Formula	Symmetry	System	Theory	Remark	Result
CrRbSe2	P-3m1	point defect Cl_Se, 1/18 substitution	HSE06	-	calculated largest Eg near the Fermi energy 0.716 eV; total spin magnetic moment of the cell 28 μB; maximum local spin moment 3.491 μB
Cd5Hg3Se4Te4	Pm	Ga substituting for Hg (site 1 of 3), 1 in 6	r²SCAN	-	a-axis lattice constant 7.315 Å; lattice parameter b 4.526 Å; unit-cell parameter c 15.48 Å; average nearest-neighbor distance at the 4-coordinate dopant site 2.547 Å; per-atom volume change ΔV/V0 -0.480 %
Ga3Mn8Ge	Amm2	-	r²SCAN	-	magnetization M 2.4 μB per atom
Cu5Mg	-	film with its surfaces parallel to the (110) planes, around 10 Å thick, {311} surface in the parent cubic setting, substitutional Au on the outermost Cu sites	HSE06	-	near-Fermi-level density of states (DOS, window half-width ≈ 0.2 eV) 0.225 states/eV per atom
Cu2LaP2	P-3m1	-	LDA	doubtful: it includes the strain energy of another functional's geometry	enthalpy of formation -0.7 eV per atom
Ba2CdAsBi	Cmc21	(110) surface, 9.1 Å film	r²SCAN	-	EA 1.8 eV
FeBi2SnO6	P21/c	-	SevenNet-0 (machine-learned potential)	-	average volume per atom 13 A^3/atom
NbLaCa2O6	Pc	point defect Mo_Nb, 1/4 substitution	PBEsol	-	calculated largest Eg near the Fermi energy 2.575 eV; calculated HOMO-LUMO energy gap ΔEHL 0.067 eV
CoCu3Al5	I-4m2	-	PET-OMat-S (machine-learned potential)	without LO-TO splitting	highest optical phonon frequency at Γ 340 cm⁻¹
Ga3PAs2	Pm	point defect V_As[0] (site 2 of 4), 24 atoms per supercell, pure elements as reference	PBEsol+D3(BJ)	-	defect formation energy 2.9 eV
AuBa2N2	P-1	point defect V_Ba[0], 30 atoms per supercell, pure elements as reference	r²SCAN+D3(BJ)-ATM	-	defect formation energy 3.0 eV
chalcopyrite silver indium diselenide (110)	I-42d	thickness t = 6.4 Å	PBEsol	-	ionization potential 5.6 eV
ZrGe2O6	C2/c	point defect La_Zr, 1/4 substitution	r²SCAN	-	a-axis lattice constant 10.39 Å; lattice parameter b 9.396 Å; unit-cell parameter c 5.618 Å; average nearest-neighbor distance at the 6-coordinate dopant site 2.413 Å; per-atom volume change ΔV/V0 1.399 %
Pd14NbSc	P4/mmm	point defect V_Pd[0] (site 5 of 5), cell size N_atoms = 32	HSE06	-	near-Fermi-level density of states (DOS, window half-width ≈ 0.4 eV) 0.547 states/eV per atom
cesium silver iron chloride double perovskite	-	point defect Ag_i[0], cell size N_atoms = 40	r²SCAN+rVV10	not the ground state	total spin magnetic moment of the cell 19 μB; maximum local spin moment 3.975 μB
LaBrI2 (010)	P2_1/m	thickness t = 11.4 Å	HSE06	-	ionization potential 6.6 eV